Compound	Symmetry	Case	Theory	Remark	Formation energy from the elements [eV per atom]
Zn3Hg5Se4Te4	Cm	Cm order with 58% unlike pairs	PET-MAD-S 1.6 (machine-learned potential)	-	-0.39
CuAg	P21/m	-	HSE06	-	0.08
MgPd6Al	P4/mmm	-	r2SCAN	-	-0.54
FeRhCu2	P4/mmm	-	r2SCAN	-	-0.01
ordered Hf3Al0.5Ga0.5	P-6m2	-	BEEF-vdW	doubtful: it includes the strain energy of another functional's geometry	-0.21
ScCsSe2O8	P-3m1	-	HSE06	-	-1.61
WRe2S2Se4	Cm	-	MS-B86bl	doubtful: it includes the strain energy of another functional's geometry	-0.26
WTi2O6	C2	-	PBEsol	-	-2.46
Y2Mn3CoSi4	P-4m2	-	PBEsol	-	-0.72
CaAuGa3	I4mm	-	PET-OMat-S (machine-learned potential)	-	-0.50
InHfTi2N4	P2/m	-	PET-OMat-S (machine-learned potential)	-	-1.10
LiCu3	Pm-3m	-	r2SCAN	-	0.00
MgRuO4	I41/amd	-	PBEsol	-	-1.35
Ca2MnS3	C2/m	-	r2SCAN	doubtful: it includes the strain energy of another functional's geometry	-1.96
Mg3Hg3S2Te4	P3m1	-	LDA	doubtful: it includes the strain energy of another functional's geometry	-0.58
cubic double perovskite strontium aluminum tantalate	-	-	SevenNet-0+D3(BJ) (machine-learned potential)	-	-3.21